Computed values

Si(110):H with one H on every top-layer Si atom, after uptake of 1.6 HF per nm², removal of one surface atom as SiF2(g), cell area 1.25 nm² by r2SCAN+rVV10 (remark: not checked against measurements; a rebuilt layer, which a real surface needn't reach; an upper bound) => energy required for removal at the least strongly held site found, any ligands being taken from the surface 1.65 eV